Nb₂Ge (I4/mcm, no. 140)
functional: hybrid DFT (HSE06)
mean density of states in a window of roughly ±0.2 eV centred on E_F: 0.477 states/eV per atom

IrPd₇ (Fm3̄m, no. 225)
functional: mBEEF
mean density of states in a window of roughly ±0.2 eV centred on E_F: 1.558 states/eV per atom

Mn₂Hf₃Si₄ (C2/m, no. 12)
functional: DFT (PBEsol)
mean density of states in a window of roughly ±0.2 eV centred on E_F: 0.542 states/eV per atom

LuB₂C₂ (P4/mbm, no. 127)
functional: DFT (r2SCAN)
mean density of states in a window of roughly ±0.2 eV centred on E_F: 0.159 states/eV per atom

CoAu₃Al₄ (P3̄m1, no. 164), in the unit cell of CoAu₃Sn₄
functional: hybrid DFT (HSE06)
mean density of states in a window of roughly ±0.2 eV centred on E_F: 0.457 states/eV per atom

Pd₆Cu₂B (Fm3̄m, no. 225), (001) plane strained biaxially by +2%
functional: r2SCAN+rVV10
mean density of states in a window of roughly ±0.2 eV centred on E_F: 0.486 states/eV per atom

SrCuF₆ (R3̄m, no. 166)
functional: DFT (PBEsol)
remark: doubtful
mean density of states in a window of roughly ±0.2 eV centred on E_F: 0.332 states/eV per atom
largest on-site spin moment: 0.512 μB

MgZrAg (P4/nmm, no. 129)
functional: TPSS
mean density of states in a window of roughly ±0.2 eV centred on E_F: 0.391 states/eV per atom

YZn2Sn2 (P4/nmm)
functional: DFT (PBEsol)
mean density of states in a window of roughly ±0.2 eV centred on E_F: 0.487 states/eV per atom

LaIrGa₅ (P4/mmm, no. 123), in the unit cell of LaCoGa₅
functional: LAK
mean density of states in a window of roughly ±0.2 eV centred on E_F: 0.265 states/eV per atom

VCo3Ge3Si (R3)
functional: DFT (r2SCAN)
mean density of states in a window of roughly ±0.2 eV centred on E_F: 0.892 states/eV per atom

BaCd₂Al (Cmcm, no. 63)
functional: DFT (PBEsol)
mean density of states in a window of roughly ±0.2 eV centred on E_F: 0.603 states/eV per atom

Zn3As2 (P-3m1), on the lattice of Zn3Sb2
functional: DFT (LDA)
mean density of states in a window of roughly ±0.2 eV centred on E_F: 0.256 states/eV per atom

ordered Hf₂.₅Zr₀.₅Rh₂ (P4/mmm, no. 123)
functional: r2SCAN-L
mean density of states in a window of roughly ±0.2 eV centred on E_F: 0.774 states/eV per atom

Ca₂Co₂Cu (Immm, no. 71)
functional: rMS-RPBEl
mean density of states in a window of roughly ±0.2 eV centred on E_F: 0.781 states/eV per atom
spin polarization ratio near the Fermi energy: -56.28 %
largest on-site spin moment: 1.272 μB

Y₂AsBi (P4/mmm, no. 123)
functional: BLYP
mean density of states in a window of roughly ±0.2 eV centred on E_F: 0.101 states/eV per atom
G_H: 39.43 GPa
isotropic Young's modulus in the Voigt–Reuss–Hill (VRH) scheme: 96.98 GPa
elastic stiffness constant C11: 109.9 GPa
elastic stiffness constant C12: 47.16 GPa
elastic stiffness constant C13: 22.40 GPa